{"formula": "Ca3In2O6", "sg": "I4/mmm", "xc": "r2SCAN+rVV10", "onset energy of strong light absorption (abs. coeff. 10/μm) [eV]": 4.290, "589 nm reflectivity [%]": 12.15, "index of refraction at 589 nm": 2.070, "extinction coefficient at 589 nm": 0.000, "index of refraction at 193 nm": 2.394, "extinction coefficient at 193 nm": 0.877}
{"formula": "Nb5Mo", "sg": "P4/mmm", "xc": "DFT-r2SCAN", "atomic volume [Å³ per atom]": 18}
{"formula": "TlInF6", "sg": "R-3", "case": "on the lattice of TlGaF6", "xc": "DFT-r2SCAN", "average nearest-neighbour interatomic distance [Å]": 2.075, "mean In-site bond distance (CN = 6) [Å]": 2.064}
{"formula": "MgNa2SnS4", "sg": "I-4", "xc": "DFT-PBEsol", "mass per unit volume [g/cc]": 2.621, "average nearest-neighbour interatomic distance [Å]": 2.504, "lattice parameter a [Å]": 6.537, "unit-cell edge length c [Å]": 9.405, "mean S-site bond distance (CN = 4) [Å]": 2.605}
{"formula": "Ga2Al2N3P", "sg": "Cm", "case": "[001] axis strained uniaxially by -2%", "xc": "DFT-r2SCAN", "strain energy [meV/atom]": 3.552, "uniaxial stress (+ tensile, − compressive) [GPa]": -4.313}
{"formula": "Hg3Zn3Se4Te2", "sg": "P3m1", "case": "(0001) in-plane biaxial strain of +3%", "xc": "B3LYP", "remark": "doubtful: the k-mesh, or the interpolation on it, may be too coarse", "calculated band gap [eV]": 0.4}
{"formula": "Hg2Zn2SSe3", "sg": "R3m", "xc": "DFT-PBEsol", "E_form [eV/atom]": -0.4}
{"formula": "Pt5CuSi", "sg": "P4/mmm", "xc": "r2SCAN+SOC", "atomic volume [Å³ per atom]": 15}